Relaxed structures from a DFT study of CO adsorbed on Si-terminated NiSi2(111) precovered with 15.6 Ni per nm²

They can include metastable forms and reference structures, such as a clean host or a free molecule. Learned potentials proposed many of the starting structures, and made any amorphous part.

A slab (CNi54OSi72), relaxed in rev-vdW-DF2 with the first 54 atoms held:
128
Lattice="11.5344 0 0 -5.7672 9.9891 0 0 0 30" pbc="T T F"
Si 0 2.22 6
Si 3.845 2.22 6
Si 7.69 2.22 6
Si -1.922 5.55 6
Si 1.922 5.55 6
Si 5.767 5.55 6
Si -3.845 8.879 6
Si 0 8.879 6
Si 3.845 8.879 6
Ni 1.922 1.11 6.785
Ni 5.767 1.11 6.785
Ni 9.612 1.11 6.785
Ni 0 4.44 6.785
Ni 3.845 4.44 6.785
Ni 7.69 4.44 6.785
Ni -1.922 7.769 6.785
Ni 1.922 7.769 6.785
Ni 5.767 7.769 6.785
Si 0 0 7.57
Si 3.845 0 7.57
Si 7.69 0 7.57
Si -1.922 3.33 7.57
Si 1.922 3.33 7.57
Si 5.767 3.33 7.57
Si -3.845 6.659 7.57
Si 0 6.659 7.57
Si 3.845 6.659 7.57
Si 1.922 1.11 9.139
Si 5.767 1.11 9.139
Si 9.612 1.11 9.139
Si 0 4.44 9.139
Si 3.845 4.44 9.139
Si 7.69 4.44 9.139
Si -1.922 7.769 9.139
Si 1.922 7.769 9.139
Si 5.767 7.769 9.139
Ni 0 0 9.924
Ni 3.845 0 9.924
Ni 7.69 0 9.924
Ni -1.922 3.33 9.924
Ni 1.922 3.33 9.924
Ni 5.767 3.33 9.924
Ni -3.845 6.659 9.924
Ni 0 6.659 9.924
Ni 3.845 6.659 9.924
Si 0 2.22 10.709
Si 3.845 2.22 10.709
Si 7.69 2.22 10.709
Si -1.922 5.55 10.709
Si 1.922 5.55 10.709
Si 5.767 5.55 10.709
Si -3.845 8.879 10.709
Si 0 8.879 10.709
Si 3.845 8.879 10.709
Si -1.91 3.321 12.283
Si 1.932 3.32 12.29
Si 5.784 3.32 12.29
Si -3.831 6.653 12.287
Si 0.012 6.652 12.287
Si 3.858 6.656 12.29
Si -5.757 9.983 12.284
Si -1.909 9.981 12.287
Si 1.936 9.983 12.283
Ni 0.004 2.208 13.045
Ni 3.857 2.211 13.036
Ni 7.71 2.208 13.045
Ni -1.909 5.543 13.037
Ni 1.934 5.543 13.036
Ni 5.781 5.543 13.036
Ni -3.833 8.873 13.037
Ni 0.012 8.871 13.037
Ni 3.857 8.882 13.045
Si 1.931 1.103 13.923
Si 5.783 1.103 13.922
Si 0.01 4.431 13.922
Si 3.858 4.432 13.921
Si 7.704 4.43 13.922
Si -1.912 7.764 13.924
Si 1.936 7.765 13.922
Si 5.777 7.766 13.923
Si 9.623 1.104 13.99
Si 0.014 2.212 15.392
Si 3.86 2.217 15.387
Si 7.702 2.213 15.393
Si -1.907 5.543 15.388
Si 1.94 5.539 15.386
Si 5.778 5.538 15.387
Si -3.833 8.872 15.388
Si 0.014 8.87 15.388
Si 3.858 8.872 15.393
Ni 1.945 1.1 16.162
Ni 5.782 1.097 16.162
Ni 0.02 4.433 16.162
Ni 3.862 4.431 16.163
Ni 7.709 4.433 16.162
Ni -1.906 7.761 16.163
Ni 1.939 7.755 16.162
Ni 5.787 7.755 16.162
Ni 9.63 1.1 16.277
Ni 0.016 2.213 17.604
Ni 3.86 2.213 17.606
Ni 7.7 2.214 17.605
Ni -1.91 5.543 17.607
Ni 1.935 5.542 17.605
Ni 5.781 5.541 17.606
Ni -3.833 8.873 17.608
Ni 0.013 8.873 17.608
Ni 3.858 8.87 17.605
Si -1.908 3.317 18.138
Si -5.759 9.985 18.145
Si 1.941 9.984 18.142
Si 1.939 3.324 18.166
Si 5.778 3.324 18.178
Si 3.859 6.649 18.164
Si -3.829 6.654 18.161
Si 0.012 6.653 18.161
Si -1.909 9.979 18.16
Ni 1.936 1.103 18.722
Ni 5.779 1.102 18.722
Ni 0.012 4.434 18.721
Ni 3.857 4.434 18.73
Ni 7.704 4.434 18.721
Ni -1.91 7.763 18.731
Ni 1.934 7.763 18.721
Ni 5.78 7.762 18.722
Ni 9.624 1.105 18.874
C 9.641 1.105 20.647
O 9.653 1.107 21.797

A slab (CNi54OSi72), relaxed in rev-vdW-DF2 with the first 54 atoms held:
128
Lattice="11.5344 0 0 -5.7672 9.9891 0 0 0 30" pbc="T T F"
Si 0 2.22 6
Si 3.845 2.22 6
Si 7.69 2.22 6
Si -1.922 5.55 6
Si 1.922 5.55 6
Si 5.767 5.55 6
Si -3.845 8.879 6
Si 0 8.879 6
Si 3.845 8.879 6
Ni 1.922 1.11 6.785
Ni 5.767 1.11 6.785
Ni 9.612 1.11 6.785
Ni 0 4.44 6.785
Ni 3.845 4.44 6.785
Ni 7.69 4.44 6.785
Ni -1.922 7.769 6.785
Ni 1.922 7.769 6.785
Ni 5.767 7.769 6.785
Si 0 0 7.57
Si 3.845 0 7.57
Si 7.69 0 7.57
Si -1.922 3.33 7.57
Si 1.922 3.33 7.57
Si 5.767 3.33 7.57
Si -3.845 6.659 7.57
Si 0 6.659 7.57
Si 3.845 6.659 7.57
Si 1.922 1.11 9.139
Si 5.767 1.11 9.139
Si 9.612 1.11 9.139
Si 0 4.44 9.139
Si 3.845 4.44 9.139
Si 7.69 4.44 9.139
Si -1.922 7.769 9.139
Si 1.922 7.769 9.139
Si 5.767 7.769 9.139
Ni 0 0 9.924
Ni 3.845 0 9.924
Ni 7.69 0 9.924
Ni -1.922 3.33 9.924
Ni 1.922 3.33 9.924
Ni 5.767 3.33 9.924
Ni -3.845 6.659 9.924
Ni 0 6.659 9.924
Ni 3.845 6.659 9.924
Si 0 2.22 10.709
Si 3.845 2.22 10.709
Si 7.69 2.22 10.709
Si -1.922 5.55 10.709
Si 1.922 5.55 10.709
Si 5.767 5.55 10.709
Si -3.845 8.879 10.709
Si 0 8.879 10.709
Si 3.845 8.879 10.709
Si -1.911 3.322 12.288
Si 1.935 3.323 12.288
Si 5.779 3.324 12.29
Si -3.834 6.653 12.287
Si 0.012 6.653 12.288
Si 3.858 6.653 12.287
Si -5.755 9.981 12.287
Si -1.912 9.981 12.29
Si 1.936 9.981 12.29
Ni 0.012 2.213 13.036
Ni 3.857 2.213 13.038
Ni 7.701 2.213 13.038
Ni -1.911 5.543 13.036
Ni 1.934 5.543 13.036
Ni 5.779 5.549 13.043
Ni -3.839 8.87 13.043
Ni 0.012 8.872 13.038
Ni 3.862 8.87 13.043
Si 1.933 1.104 13.924
Si 5.778 1.103 13.928
Si 9.624 1.103 13.924
Si 0.01 4.434 13.923
Si 3.855 4.434 13.924
Si 7.7 4.434 13.924
Si -1.913 7.763 13.924
Si 1.934 7.763 13.924
Si 5.778 7.763 13.962
Si 0.014 2.214 15.389
Si 3.859 2.212 15.394
Si 7.7 2.211 15.394
Si -1.909 5.542 15.389
Si 1.934 5.54 15.389
Si 5.78 5.539 15.392
Si -3.83 8.873 15.392
Si 0.013 8.874 15.394
Si 3.854 8.874 15.393
Ni 1.939 1.102 16.164
Ni 5.783 1.1 16.169
Ni 9.631 1.103 16.164
Ni 0.016 4.43 16.163
Ni 3.86 4.429 16.164
Ni 7.709 4.429 16.164
Ni -1.904 7.758 16.164
Ni 1.938 7.757 16.164
Ni 5.784 7.759 16.225
Ni 0.012 2.216 17.609
Ni 3.857 2.213 17.616
Ni 7.7 2.212 17.616
Ni -1.908 5.542 17.61
Ni 1.931 5.541 17.61
Ni 5.779 5.541 17.609
Ni -3.833 8.873 17.609
Ni 0.012 8.873 17.616
Ni 3.856 8.873 17.609
Si -3.836 6.654 18.137
Si 3.86 6.654 18.138
Si -5.755 9.979 18.141
Si -1.911 3.323 18.169
Si 1.935 3.323 18.172
Si 5.779 3.323 18.186
Si 0.012 6.652 18.172
Si -1.911 9.982 18.182
Si 1.935 9.982 18.188
Ni 1.928 1.102 18.729
Ni 5.777 1.103 18.74
Ni 9.628 1.103 18.729
Ni 0.01 4.433 18.736
Ni 3.854 4.439 18.729
Ni 7.702 4.438 18.729
Ni -1.916 7.76 18.729
Ni 1.937 7.759 18.729
Ni 5.778 7.763 18.823
O 5.794 7.745 20.943
C 5.803 7.726 22.084
